Simulation summary

With ωB97M(2)//PBE0-D3(BJ), we obtain for the gas-phase reaction InH2(SiH3) → InH(SiH3) + H (remark: not checked against measurements) a bond strength as the dissociation enthalpy at T = 298 K of 295.2 kJ/mol.